DFT results

r2SCAN on HSE06 geometries gives a Se-for-O substitution (Se_{O}) in m-hafnium oxide (charge -1, spin 1/2, on the O site with 3 Hf at a mean 2.08 Å, about C1 symmetry, nucleus: Hf with 7 O at 2.05 to 2.27 Å, 3.09 Å from the atom with the most spin) (remark: hardly checked against measurements for such a metal; the orbital term is left out, and may be large; the isotropic part lacks core polarization) a Hf-177 isotropic HFCC of -28.8 MHz and a ¹⁷⁷Hf dipolar HFC A_dip (A∥ = A_iso + 2A_dip) of 5.30 MHz.